DFT results

r2SCAN+rVV10 with HSE06 band edges gives an In-on-Ag antisite defect (InAg) in ordered AgInTe$_{0.5}$Se$_{1.5}$ (C2) (growth conditions most conducive to defect formation) (remark: further charges may be stable) an E$_f$(q = +2, E$_F$ = E$_{VBM}$) of -0.53 eV, an E$_f$(q = +1, E$_F$ = E$_{VBM}$) of 0.35 eV and an E$_f$(q = 0, E$_F$ = E$_{VBM}$) of 1.24 eV.
DFT (r2SCAN) gives BaNb$_7$O$_9$(001) (P4/mmm) (top layer 2 O, then Nb) an electron work function of 3.0 eV.
hybrid DFT (HSE06) predicts that Nb on Cu's site in sulvanite Cu3NbS4 (P-43m) has a trap level E$_t$ − E$_v$ (1+/0) of 1.06 eV, a trap depth E$_c$ − E$_t$ (1+/0) of 1.57 eV, a trap level E$_t$ − E$_v$ (0/1-) of 2.17 eV and a trap depth E$_c$ − E$_t$ (0/1-) of 0.46 eV.
DFT (r2SCAN) predicts that a self-trapped hole in La3ONS2 (C2/m) has a polaron stabilization energy of 0.29 eV, an energy level above the valence band maximum of 0.85 eV, an energy cost of the lattice distortion of 0.56 eV and a migration barrier of 0.11 eV.
hybrid DFT (HSE06) predicts that N replacing O (NO) in hafnon (HfSiO$_4$) (remark: shallow levels aren't counted) has a most negative thermodynamically stable charge state of -1 e.
r2SCAN with HSE06 band edges gives a Cr self-interstitial ($\mathrm{Cr_{i}}$) in K$_3$MnCrO$_8$ (R3m) (remark: further charges may be stable) a trap level E$_t$ − E$_v$ (2+/1+) of 0.58 eV and a trap depth E$_c$ − E$_t$ (2+/1+) of 1.46 eV.
r2SCAN+rVV10 with HSE06 band edges predicts that a Mo-on-W antisite defect (MoW) in ordered W$_{0.5}$Mo$_{0.5}$S$_2$ (P-3m1) (growth conditions most conducive to defect formation) has an E$_f$(q = 0, E$_F$ = E$_{VBM}$) of -0.06 eV.
DFT (r2SCAN) predicts that a random solid solution of La$_{0.875}$Y$_{0.125}$VO$_4$ (I4$_1$/amd) has an average La–O nearest-neighbor distance of 2.51 Å and an average Y–O nearest-neighbor distance of 2.41 Å.
r2SCAN with HSE06 band edges gives F replacing Te (FTe) in BeTe (F-43m) a number of unpaired electrons per defect of charge +1 of 0.00, a number of unpaired electrons per defect of charge 0 of 1, a number of unpaired electrons per defect of charge -1 of 0.00 and a number of unpaired electrons per defect of charge -2 of 1.
DFT (r2SCAN) predicts that Ti$_3$O$_5$(001) (C2/m) (top layer a half layer of TiO, then O) has an electron work function of 2.9 eV.
r2SCAN+rVV10 with HSE06 band edges gives Cl replacing Se (ClSe) in RbAgSe$_4$ (P2$_1$2$_1$2$_1$) (at (0.19, 0.86, 0.1), Wyckoff 4a) a number of unpaired electrons per defect of charge +1 of 0.00, a number of unpaired electrons per defect of charge 0 of 1 and a number of unpaired electrons per defect of charge -1 of 0.00.
DD-RSH-CAM gives a P-on-Ga antisite defect (PGa) in zinc-blende GaP a free-to-bound emission linewidth at room temperature (electron capture in charge state +2) of 0.31 eV.